Calculated properties

PBEsol gives HgTlAlTe4 in I-4 an enthalpy of formation of -0.21 eV per atom.